{"compound": "ordered Ge0.25Si0.75", "space_group": "Cm, no. 8", "system": "under biaxial strain of -2% in the (001) plane", "method": "PET-OMAD-S (machine-learned potential)", "ΔE vs. the undeformed cell [meV/atom]": 9.717, "⟨σ_∥⟩ (tension positive) [GPa]": -3.841}
{"compound": "rock-salt SnSe", "space_group": "Fm-3m", "system": "+1% biaxial strain in the (001) plane", "method": "PBE", "ΔE vs. the undeformed cell [meV/atom]": 2.197, "⟨σ_∥⟩ (tension positive) [GPa]": 1.242}
{"compound": "Na2SnWO6", "space_group": "R-3, no. 148", "system": "(0001) biaxial strain, ε_∥ = +1.5%, ε_⊥ = 0", "method": "PET-OMAD-S (machine-learned potential)", "ΔE vs. the undeformed cell [meV/atom]": 5.398, "⟨σ_∥⟩ (tension positive) [GPa]": 4.649}
{"compound": "ordered Sn0.25Ge0.625Si0.125", "space_group": "Pm, no. 6", "system": "uniaxial [100] strain of +3%", "method": "GFN1-xTB (tight binding)", "ΔE vs. the undeformed cell [meV/atom]": 4.610, "σ (uniaxial, tension positive) [GPa]": 2.057}
{"compound": "ordered As2S2Te0.5Se0.5", "space_group": "Imm2, no. 44", "system": "uniaxial [100] strain of -1.5%", "method": "PET-MAD-S 1.6+D3(BJ) (machine-learned potential)", "ΔE vs. the undeformed cell [meV/atom]": 1.286, "σ (uniaxial, tension positive) [GPa]": -1.028}
{"compound": "ordered PbSe0.875Te0.125", "space_group": "C2/m, no. 12", "system": "(100) biaxial strain, ε_∥ = +2%, ε_⊥ = 0", "method": "r2SCAN", "ΔE vs. the undeformed cell [meV/atom]": 7.862, "⟨σ_∥⟩ (tension positive) [GPa]": 2.050}
{"compound": "LaScBr4Cl2", "space_group": "Pm, no. 6", "system": "+1.5% strain along [001], no Poisson relaxation", "method": "r2SCAN", "ΔE vs. the undeformed cell [meV/atom]": 0.225, "σ (uniaxial, tension positive) [GPa]": 0.143}
{"compound": "cadmium pyrotantalate", "space_group": "Fd-3m, no. 227", "system": "shear strain of +2.25% between the [001] and [110] directions", "method": "PET-OMat-S+D3(BJ) (machine-learned potential)", "ΔE vs. the undeformed cell [meV/atom]": 1.917, "shearing stress (τ) [GPa]": 2.106}
{"compound": "AlF3", "space_group": "Pm-3m", "system": "-3% biaxial strain in the (001) plane, other dimensions held", "method": "vdW-DF-cx", "ΔE vs. the undeformed cell [meV/atom]": 25.29, "⟨σ_∥⟩ (tension positive) [GPa]": -12.06}
{"compound": "ordered MgSn0.5Ge0.5O3", "space_group": "Cm, no. 8", "system": "(100) biaxial strain, ε_∥ = +1.6%, ε_⊥ = 0", "method": "rigid-ion Morse (force field)", "ΔE vs. the undeformed cell [meV/atom]": 5.213, "⟨σ_∥⟩ (tension positive) [GPa]": 4.198}
{"compound": "PdSeS", "space_group": "P21/c", "system": "+0.5% biaxial strain in the (001) plane", "method": "rev-vdW-DF2", "ΔE vs. the undeformed cell [meV/atom]": 0.289, "⟨σ_∥⟩ (tension positive) [GPa]": 0.563}
{"compound": "Pb2ZrSnO6", "space_group": "R3m, no. 160", "system": "uniaxial [0001] strain of -1.5%", "method": "PBE", "ΔE vs. the undeformed cell [meV/atom]": 1.773, "σ (uniaxial, tension positive) [GPa]": -2.334}
{"compound": "wurtzite carborundum", "system": "(11-20) biaxial strain, ε_∥ = +2%, ε_⊥ = 0", "method": "PBEsol", "ΔE vs. the undeformed cell [meV/atom]": 13.47, "⟨σ_∥⟩ (tension positive) [GPa]": 10.79}
{"compound": "Mn3CoNi4", "space_group": "Cmmm", "system": "+0.8% biaxial strain in the (001) plane", "method": "PET-OMat-S (machine-learned potential)", "ΔE vs. the undeformed cell [meV/atom]": 1.333, "⟨σ_∥⟩ (tension positive) [GPa]": 2.254}
{"compound": "Na6SnWO8", "space_group": "P2, no. 3", "system": "under biaxial strain of +1.2% in the (001) plane", "method": "PET-MAD-S 1.6 (machine-learned potential)", "ΔE vs. the undeformed cell [meV/atom]": 2.004, "⟨σ_∥⟩ (tension positive) [GPa]": 2.153}
{"compound": "ordered Mg0.25Zn0.75S", "space_group": "Pm, no. 6", "system": "+2.4% strain along [010], no Poisson relaxation", "method": "PET-OMat-S (machine-learned potential)", "ΔE vs. the undeformed cell [meV/atom]": 3.659, "σ (uniaxial, tension positive) [GPa]": 2.307}
{"compound": "W2MoO9", "space_group": "Cmmm, no. 65", "system": "(001) biaxial strain, ε_∥ = +4.5%, ε_⊥ = 0", "method": "PBEsol", "ΔE vs. the undeformed cell [meV/atom]": 78.57, "⟨σ_∥⟩ (tension positive) [GPa]": 17.29}
{"compound": "Au2AgIn", "space_group": "Pmm2, no. 25", "system": "shear strain of +3.6% between the [001] and [100] directions", "method": "PET-OMat-S (machine-learned potential)", "ΔE vs. the undeformed cell [meV/atom]": 2.111, "shearing stress (τ) [GPa]": 0.982}
{"compound": "CdZn5O6", "space_group": "Cm, no. 8", "system": "under biaxial strain of +1.2% in the (100) plane", "method": "PET-OMAD-S (machine-learned potential)", "ΔE vs. the undeformed cell [meV/atom]": 2.235, "⟨σ_∥⟩ (tension positive) [GPa]": 2.405}
{"compound": "4H-ZnS", "space_group": "P63mc", "system": "-4.5% biaxial strain in the (0001) plane", "method": "revPBE+D3(BJ)", "ΔE vs. the undeformed cell [meV/atom]": 41.94}
{"compound": "ordered MoReS2.5Se1.5", "space_group": "Cm, no. 8", "system": "under biaxial strain of +3.6% in the (100) plane", "method": "PBE+D3(BJ)", "ΔE vs. the undeformed cell [meV/atom]": 22.81, "⟨σ_∥⟩ (tension positive) [GPa]": 5.002}
{"compound": "Al3Fe", "space_group": "Pm-3m, no. 221", "system": "under biaxial strain of -1.2% in the (110) plane", "method": "PET-OMAD-S (machine-learned potential)", "ΔE vs. the undeformed cell [meV/atom]": 3.069, "⟨σ_∥⟩ (tension positive) [GPa]": -3.090}
{"compound": "ordered Zr0.5Ti0.5O2", "space_group": "Cmmm, no. 65", "system": "(001) biaxial strain, ε_∥ = +1%, ε_⊥ = 0", "method": "PET-OMAD-S+D3(BJ) (machine-learned potential)", "ΔE vs. the undeformed cell [meV/atom]": 3.136, "⟨σ_∥⟩ (tension positive) [GPa]": 4.332}
{"compound": "ordered Ta1.5Nb0.5VN3", "space_group": "P321, no. 150", "system": "under biaxial strain of +1.6% in the (0001) plane", "method": "PET-OMat-S (machine-learned potential)", "ΔE vs. the undeformed cell [meV/atom]": 10.51, "⟨σ_∥⟩ (tension positive) [GPa]": 9.306}